formula  case  theory  remark  ΔE$_{vac}$ vs. the unmodified surface (referenced to the potential deep in the slab) [eV]
hydroxylated monoclinic ZrO$_{2}$(001), with 7.5 bridging OH per nm², after replacing 1.9 OH per nm² by Cl  1.07 nm² supercell  rev-vdW-DF2//r2SCAN+rVV10  -  0.62
GaN(10-10) terminated by one NH$_{2}$ per top Ga and one H per top N, after NH$_{2}$→Cl substitution of 2.0 per nm²  0.99 nm² supercell  HSE06//r2SCAN+rVV10  -  0.84
initially clean Si(111)-(2×2) adatom–rest-atom surface after adsorption of 1.3 I atoms per nm²  1.53 nm² supercell  HSE06//r2SCAN+rVV10  a rebuilt layer, which a real surface needn't reach; r2SCAN+rVV10 missed its lab check on level shifts  0.14